| crystal | symmetry | case | functional | remark | net magnetic moment μ [μ_B/atom] |
|---|---|---|---|---|---|
| ZnVO3 | Pnma | (100) surface, 10.2-Å-thick slab | r2SCAN | - | 0.20 |
| Co | Fm-3m | (110) surface, 3.7-Å-thick slab | PBEsol | - | 1.78 |
| Fe2Sc4SiGe3 | Cm | - | HISS | - | 0.48 |
| MnSnSe4 | P2/m | 2D sheet, layer count 3 | PBEsol+SOC | - | 0.48 |
| LiCeCu2P2 | P-3m1 | (11-20) surface, 4.0-Å-thick slab | PBEsol | - | 0.17 |
| BaNd2CoO5 | Immm | (100) surface, 3.7 Å film | r2SCAN | - | 1.00 |
| Mn4AuC2As | P-6m2 | (11-20) surface, 5.9-Å-thick slab | r2SCAN | - | 1.54 |
| MnPt3 | P63/mmc | (0001) surface, 4.5-Å-thick slab | PBEsol | - | 1.14 |
| WCr | - | (001) thin film, film thickness ~13 Å, {110}-oriented with respect to the parent cubic axes, Mn in place of the outermost Cr | r2SCAN | doubtful | 0.21 |
| MnS2 | R-3m | 2D sheet, layer count 2 | rMS-RPBEl | - | 0.99 |
| Sc3MnNi2 | P4/mmm | (110) surface, 8.8-Å-thick slab | HSE06 | - | 0.63 |
| HoTiGe | P4/nmm | (100) surface, 4.0-Å-thick slab | PBEsol | - | 1.53 |
| Co8Si | I4/mmm | (110) surface, 20.8 Å film | r2SCAN+rVV10 | - | 1.55 |
| MnFeAs | F-43m | (110) surface, 9.6 Å film | MS-PBEl | doubtful | 0.66 |
| Co2NiAl | I-4m2 | (100) surface, 7.3 Å film | r2SCAN | - | 0.88 |
| Ti4RhCo | P4/mmm | - | HISS | - | 0.08 |
| ScMnFe2C | P4/mmm | - | HSE12 | - | 1.59 |
| V6Fe7 | R-3m | (10-11) surface, 11.8-Å-thick slab | r2SCAN+rVV10 | doubtful | 1.01 |
| MnFe2Ni3 | C2/m | (100) surface, 3.7-Å-thick slab | SOGGA | - | 1.95 |
| FeRu3Co2Ni2 | Fmm2 | - | PBEsol | - | 0.55 |
| MoNi8 | I4/mmm | (100) surface, 3.7-Å-thick slab | r2SCAN | - | 0.46 |
| DyAg2In | Fm-3m | - | TASK | - | 1.23 |
| Cr4AgZnTe8 | F-43m | - | r2SCAN+rVV10 | - | 0.83 |
| SrVO3 | P21/m | (010) surface, 4.0 Å film | r2SCAN+D3(BJ)-ATM | - | 0.20 |